Simulation summary

| formula | system | functional | remark | thermochemical threshold at 0 K [eV] |
|---|---|---|---|---|
| gas-phase dissociative ionization e⁻ + NbF4(OtBu) → NbF4⁺ + OtBu + 2 e⁻ | - | PBE0-D3(BJ)//ωB97X-D3(BJ) | not checked against measurements | 12.16 |
| gas-phase EI fragmentation pathway SbCl2(NiPr2) + e⁻ → [SbCl2]⁺ + NiPr2 + 2e⁻ | - | B2GP-PLYP-D3(BJ)//ωB97X-D3(BJ) | not checked against measurements | 10.75 |
| the gas-phase dissociative ionization e⁻ + ScCl3(thf) → ScCl3⁺ + THF + 2 e⁻ | thf: tetrahydrofuran | r2SCAN-D4//ωB97X-D3(BJ) | not checked against measurements | 12.30 |
| gas-phase dissociative ionization e⁻ + Ta(vinyl)F4 → Ta(vinyl)F3 + F⁺ + 2 e⁻ | - | CCSD(T)//ωB97X-D3(BJ) | not checked against measurements | 23.45 |
| gas-phase ion-pair formation e⁻ + Ti(GeH3)(NMe2)3 → Ti(GeH3)(NMe2)2⁻ + NMe2⁺ (rearranged) + e⁻ | - | ωB97M-V//ωB97X-D3(BJ) | not checked against measurements | 8.27 |
| gas-phase dissociative electron attachment e⁻ + Al(NMe2)3 → Al(NMe2)2 + NMe2⁻ | - | CCSD(T)//ωB97X-D3(BJ) | not checked against measurements | 3.51 |
| gas-phase electron-attachment dissociation of AsCl2[N(SiMe3)2] into AsCl2⁻ + •N(SiMe3)2 | hmds: bis(trimethylsilyl)amido | B2GP-PLYP-D3(BJ)//ωB97X-D3(BJ) | not checked against measurements; a ground state's spin is unsure | 1.63 |
| gas-phase dissociative electron attachment e⁻ + ScCp2Br → ScCpBr + Cp⁻ | - | PBE0-D3(BJ)//ωB97X-D3(BJ) | not checked against measurements | 2.34 |
| the gas-phase ion-pair formation e⁻ + PMe2(SiMe3) → PMe(SiMe3)⁺ (rearranged) + CH3⁻ + e⁻ | - | PBE0-D3(BJ)//ωB97X-D3(BJ) | not checked against measurements | 9.99 |
| gas-phase dissociative ionization e⁻ + CrO2(OH)(OtBu) → CrO2(OtBu) + OH⁺ + 2 e⁻ | - | B2GP-PLYP-D3(BJ)//ωB97X-D3(BJ) | not checked against measurements; the double hybrid and the other functionals disagree; spin-contaminated | 19.03 |
| the gas-phase dissociative ionization e⁻ + Hf(NMe2)3(SMe) → Hf(NMe2)3 + SMe⁺ (rearranged) + 2 e⁻ | - | ωB97M-V//ωB97X-D3(BJ) | not checked against measurements | 12.00 |
| the gas-phase ion-pair formation e⁻ + As(SMe)3 → As(SMe)2⁺ + SMe⁻ + e⁻ | - | ωB97M-V//ωB97X-D3(BJ) | not checked against measurements | 7.44 |
| ScCl2(thf)⁺ + Cl⁻ ion-pair channel in electron collisions with gas-phase ScCl3(thf) | thf: tetrahydrofuran | ωB97M-V//ωB97X-D3(BJ) | not checked against measurements | 7.49 |
| the gas-phase dissociative electron attachment e⁻ + P(NH2)(OtBu)2 → P(OtBu)2 + NH2⁻ | - | PBE0-D3(BJ)//ωB97X-D3(BJ) | not checked against measurements | 2.92 |
| gas-phase dissociative ionization e⁻ + As(iPr)3 → As(iPr)2⁺ + iPr + 2 e⁻ | - | B2GP-PLYP-D3(BJ)//ωB97X-D3(BJ) | not checked against measurements | 9.60 |
| the gas-phase dissociative electron attachment e⁻ + GeCl2(OMe2) → GeCl(OMe2) + Cl⁻ | - | CCSD(T)//ωB97X-D3(BJ) | not checked against measurements | 0.59 |
| gas-phase dissociative electron attachment e⁻ + La(NEtMe)2(OH) → La(NEtMe)(OH)⁻ + NEtMe | - | B2GP-PLYP-D3(BJ)//ωB97X-D3(BJ) | not checked against measurements | 2.84 |
| electron-impact dissociative attachment of TeH(NiPr2) gas forming Te(NiPr2) and H⁻ | - | B2GP-PLYP-D3(BJ)//ωB97X-D3(BJ) | not checked against measurements | 1.80 |
| gas-phase dissociative electron attachment e⁻ + Te(NH2)(NEt2) → Te(NH2) + NEt2⁻ | - | CCSD(T)//ωB97X-D3(BJ) | not checked against measurements | 1.17 |
| gas-phase dissociative electron attachment e⁻ + AcOnBu → nBu + OAc⁻ | parent molecule: butyl acetate | CCSD(T)//ωB97X-D3(BJ) | not checked against measurements | 0.60 |
| electron-impact fragmentation of TaFCl4 gas into the cation TaCl4⁺ and the atomic anion F⁻ | - | CCSD(T)//ωB97X-D3(BJ) | not checked against measurements | 9.15 |
| gas-phase ion-pair formation e⁻ + Sc(OH)(OiPr)2 → Sc(OH)(OiPr)⁺ + OiPr⁻ + e⁻ | - | PBE0-D3(BJ)//ωB97X-D3(BJ) | not checked against measurements | 8.87 |
| gas-phase dissociative ionization e⁻ + Ru(NH2)(hfac)(CO)2 → Ru(hfac)(CO)2⁺ + NH2 + 2 e⁻ | hfac: hexafluoroacetylacetonato | B2GP-PLYP-D3(BJ)//ωB97X-D3(BJ) | not checked against measurements | 10.87 |
| gas-phase dissociative ionization e⁻ + GeH3(NEt2) → GeH2(NEt2) + H⁺ + 2 e⁻ | - | CCSD(T)//ωB97X-D3(BJ) | not checked against measurements | 16.99 |
| gas-phase dissociative electron attachment e⁻ + PH(NEtMe)2 → P(NEtMe)2 + H⁻ | - | r2SCAN-D4//ωB97X-D3(BJ) | not checked against measurements | 2.38 |
| dissociative electron ionisation of an isolated BCl2(NC4H8) molecule giving neutral BCl(NC4H8), Cl⁺ and 2 outgoing electrons | ligand: pyrrolidino | PBE0-D3(BJ)//ωB97X-D3(BJ) | not checked against measurements | 18.10 |
| gas-phase dissociative electron attachment e⁻ + Y(NMe2)2(OH) → Y(NMe2)(OH) + NMe2⁻ | - | ωB97M-V//ωB97X-D3(BJ) | not checked against measurements | 3.07 |
| gas-phase dissociative electron attachment e⁻ + Si(OMe)3(dmp) → Si(OMe)2(dmp)⁻ (rearranged) + OCH3 | dmp: 3-dimethylaminopropyl | PBE0-D3(BJ)//ωB97X-D3(BJ) | not checked against measurements | 3.84 |
| gas-phase dissociative ionization e⁻ + Mg(SiMe3)Cl → MgCl + SiMe3⁺ + 2 e⁻ | - | ωB97M-V//ωB97X-D3(BJ) | not checked against measurements | 8.58 |
| gas-phase dissociative electron attachment e⁻ + Mo(NtBu)Cl → Mo(NtBu)⁻ + Cl | - | CCSD(T)//ωB97X-D3(BJ) | not checked against measurements; some of this molecule's thresholds have a large triples correction | 4.18 |
| gas-phase ion-pair formation e⁻ + NbF4(OiPr) → NbF4⁻ + OiPr⁺ (rearranged) + e⁻ | - | PBE0-D3(BJ)//ωB97X-D3(BJ) | not checked against measurements | 8.18 |
| gas-phase dissociative electron attachment e⁻ + ScPhCl2 → ScCl2⁻ + Ph | - | CCSD(T)//ωB97X-D3(BJ) | not checked against measurements; spin-contaminated | 2.13 |